DFT results

Task: estimate the r²SCAN+rVV10 result for Fe_Hf in hafnium(IV) oxide (space group P4_2/nmc) (12.5% Fe-doped).
Answer: net spin moment of the cell 4 μB and largest spin moment on one atom 3.327 μB

Task: estimate the DFT-r2SCAN result for Zn_Ga (site 1 of 2) in SrGa4O7 (strontium gallium oxide) (space group C2/c) (1 out of 8).
Answer: net spin moment of the cell 0.999 μB and largest spin moment on one atom 0.416 μB

Task: estimate the r²SCAN+rVV10 result for V substituting for Mo (next to 4 S and 2 Te) in a sheet of Mo2S3Te (1 in 12).
Answer: net spin moment of the cell 1 μB and largest spin moment on one atom 0.355 μB

Task: estimate the DFT-r2SCAN result for Bi_Be in zinc-blende beryllium monosulfide (1 out of 16) (remark: doubtful: the moment doesn't fit the electron count, so bands are partly filled on this k-mesh).
Answer: net spin moment of the cell 0.774 μB and largest spin moment on one atom 0.191 μB

Q: What does r²SCAN+rVV10 give for Mo substituting for Sn (3-fold site) in Sn3O4 (space group P21/c) (1 in 12)?
A: The net spin moment of the cell is 2 μB.

Task: estimate the N12 result for Sb substituting for S (site 3 of 3) in Pb6S5Se (space group Pmmm) (1 in 10) (remark: doubtful).
Answer: net spin moment of the cell 0.077 μB and largest spin moment on one atom 0.011 μB

Task: estimate the DFT-r2SCAN result for neutral V_Br (next to 2 Mg) in CsRb2MgBr5 (cesium rubidium magnesium bromide) (space group Immm) (36 atoms per supercell).
Answer: net spin moment of the cell 1 μB and largest spin moment on one atom 0.076 μB

Q: What does WC give for neutral V_Al in AlBN2 (space group P-4m2) (32 atoms per supercell) (remark: doubtful)?
A: The net spin moment of the cell is 0.499 μB and the largest spin moment on one atom is 0.152 μB.

Q: What does r²SCAN+D4 give for O_F in Cs2KCuF6 (cesium potassium copper fluoride) (space group Fm-3m) (1 out of 24)?
A: The net spin moment of the cell is 9 μB and the largest spin moment on one atom is 1.228 μB.

Q: What does DFT-r2SCAN give for Fe substituting for Mn in Rb2MnSe2 (space group Ibam) (1 in 6) (remark: not the ground state)?
A: The net spin moment of the cell is 29 μB and the largest spin moment on one atom is 4.441 μB.

Q: What does MS0 give for neutral V_Ca in MoCaSiO5 (space group C2/c) (32 atoms per supercell) (remark: doubtful)?
A: The net spin moment of the cell is 6 μB.

Q: What does DFT (LDA) give for neutral V_Zn (site 4 of 4) in Zn4Mg2S3Se3 (space group Cm) (24 atoms per supercell) (remark: doubtful)?
A: The net spin moment of the cell is 0.125 μB and the largest spin moment on one atom is 0.040 μB.

Q: What does DFT-r2SCAN give for neutral Te_Si in manganese silicon telluride (space group P-31c) (44 atoms per supercell) (remark: not the ground state; doubtful: the moment doesn't fit the electron count, so bands are partly filled on this k-mesh)?
A: The net spin moment of the cell is 59.65 μB and the largest spin moment on one atom is 4.621 μB.

Q: What does DFT-PBEsol give for neutral Li_i in Al6GaBN8 (space group F-43m) (32 atoms per supercell) (remark: doubtful)?
A: The net spin moment of the cell is 0.109 μB and the largest spin moment on one atom is 0.020 μB.

Q: What does vdW-DF-cx give for In substituting for Zn in ZnN6 (space group P1) (1 in 4)?
A: The net spin moment of the cell is 0.999 μB and the largest spin moment on one atom is 0.337 μB.

Q: What does BLYP give for Co_Pt (site 3 of 3) in platinous sulfide (space group P4_2/m) (6.25% Co-doped)?
A: The net spin moment of the cell is 1.001 μB and the largest spin moment on one atom is 0.999 μB.

Task: estimate the vdW-DF2 result for Br_O in 2H-CuYO2 (1 out of 16).
Answer: net spin moment of the cell 1.003 μB and largest spin moment on one atom 0.156 μB

Task: estimate the DFT-r2SCAN result for a neutral I-on-Ge antisite in CsGeBrI2 (space group P1) (30-atom cell) (remark: doubtful).
Answer: net spin moment of the cell 0.252 μB and largest spin moment on one atom 0.063 μB

Task: estimate the DFT-r2SCAN result for I_Po in YFrPo2 (space group P6_3/mmc) (25% I-doped) (remark: doubtful).
Answer: net spin moment of the cell 0.444 μB and largest spin moment on one atom 0.245 μB

Q: What does TASK give for I_Po in TaK3Se2Po2 (space group Fmm2) (1 out of 8)?
A: The net spin moment of the cell is 1 μB and the largest spin moment on one atom is 0.784 μB.

Q: What does AM05 give for Fe_Mn in tetragonal potassium trifluoromanganate (space group I4/mcm) (1 out of 8)?
A: The net spin moment of the cell is 1 μB and the largest spin moment on one atom is 4.479 μB.

Q: What does HSE12s give for Au_Ge in a sheet of GeGaSbSe (1 out of 9) (remark: doubtful)?
A: The net spin moment of the cell is 1 μB.

Task: estimate the rVV10 result for Pt_Ag in AgNCO (space group P2_1/m) (1 out of 8).
Answer: net spin moment of the cell 1 μB and largest spin moment on one atom 0.321 μB

Q: What does r²SCAN+rVV10 give for Be_B (6-fold site) in alpha-rhombohedral elemental boron (1 out of 48)?
A: The net spin moment of the cell is 1 μB and the largest spin moment on one atom is 0.252 μB.

Task: estimate the DFT (LDA) result for neutral V_In (site 6 of 6) in In3PAs2 (space group P3m1) (48 atoms per supercell) (remark: doubtful: the moment doesn't fit the electron count, so bands are partly filled on this k-mesh).
Answer: net spin moment of the cell 0.556 μB and largest spin moment on one atom 0.068 μB

Q: What does r²SCAN+rVV10 give for Ta_Sn in stannite SnHgCu2Se4 (1 out of 4) (remark: doubtful)?
A: The net spin moment of the cell is 0.481 μB and the largest spin moment on one atom is 0.215 μB.

Q: What does DFT-HSE06 give for Li_Mg in Ca2MgS3 (calcium magnesium sulfide) (space group P-3m1) (1 out of 4) (remark: doubtful)?
A: The net spin moment of the cell is 0.250 μB and the largest spin moment on one atom is 0.026 μB.

Q: What does DFT-r2SCAN give for a neutral V interstitial in VGeO4 (space group I-4) (30-atom cell)?
A: The net spin moment of the cell is 10 μB and the largest spin moment on one atom is 2.307 μB.

Task: estimate the DFT-r2SCAN result for In_Si (site 5 of 5) in CaSi2O5 (space group P-1) (1 out of 8).
Answer: net spin moment of the cell 1 μB and largest spin moment on one atom 0.523 μB

Task: estimate the rev-vdW-DF2+U result for a neutral H interstitial in Y2MnSnO6 (space group R3) (40-atom cell).
Answer: net spin moment of the cell 19 μB and largest spin moment on one atom 4.626 μB

Task: estimate the DFT-PBEsol result for Ti substituting for Y in double perovskite Ba2YSbO6 (space group Fm-3m) (1 in 4).
Answer: net spin moment of the cell 1 μB and largest spin moment on one atom 0.721 μB

Q: What does DFT-r2SCAN give for Fe_B in cubic boron monoarsenide (space group F-43m) (1 out of 27)?
A: The net spin moment of the cell is 1 μB and the largest spin moment on one atom is 1.332 μB.